Simulation summary

We ran transition-state theory on PBEsol with r2SCAN+rVV10's prefactor on a single Cu adatom on a coherently strained Pd bilayer on a substrate of Ru(0001) (remark: not checked against measurements; the added element's arrangement is assumed; only a scale, as the barrier is under 3 kT) and found that its k_hop per path along the easiest direction (T = 250 °C) is 1.8e+11 s⁻¹ and its k_hop per path along the easiest direction (T = 400 °C) is 3.1e+11 s⁻¹.

When an adsorbed Ru monomer on Cu(110) stretched biaxially by 3% is calculated with transition-state theory on RPBE with r2SCAN+rVV10's prefactor (remark: not checked against measurements; the adatom is metastable, as it's lower once it enters or rearranges the surface), the k_hop per path along the easiest direction (T = 25 °C) is 1.6e+06 s⁻¹, the k_hop per path along the easiest direction (T = 100 °C) is 2.8e+07 s⁻¹, the k_hop per path along the easiest direction (T = 250 °C) is 7.4e+08 s⁻¹ and the k_hop per path along the easiest direction (T = 400 °C) is 4.5e+09 s⁻¹.

We ran transition-state theory on PBEsol with r2SCAN+rVV10's prefactor on the Ru monomer on Ta(110) with a quarter of the first-layer atoms replaced by Ga (remark: not checked against measurements; the added element's arrangement is assumed) and found that its k_hop per path along the easiest direction (T = 25 °C) is 1e-08 s⁻¹, its k_hop per path along the easiest direction (T = 100 °C) is 0.00014 s⁻¹, its k_hop per path along the easiest direction (T = 250 °C) is 7.0 s⁻¹ and its k_hop per path along the easiest direction (T = 400 °C) is 2800 s⁻¹.

When the Cu monomer on Mo(110) with a quarter of the first-layer atoms replaced by Ge is calculated with transition-state theory on PBEsol with r2SCAN+rVV10's prefactor (remark: not checked against measurements; the added element's arrangement is assumed), the k_hop per path along the easiest direction (T = 25 °C) is 13000 s⁻¹, the k_hop per path along the easiest direction (T = 100 °C) is 540000 s⁻¹, the k_hop per path along the easiest direction (T = 250 °C) is 3.9e+07 s⁻¹ and the k_hop per path along the easiest direction (T = 400 °C) is 4.2e+08 s⁻¹.

We ran transition-state theory on RPBE with r2SCAN+rVV10's prefactor on a single Ru adatom on one layer of pseudomorphic Pt on W(110) (remark: not checked against measurements; the added element's arrangement is assumed) and found that its k_hop per path along the easiest direction (T = 25 °C) is 19000 s⁻¹, its k_hop per path along the easiest direction (T = 100 °C) is 810000 s⁻¹, its k_hop per path along the easiest direction (T = 250 °C) is 5.8e+07 s⁻¹ and its k_hop per path along the easiest direction (T = 400 °C) is 6.2e+08 s⁻¹.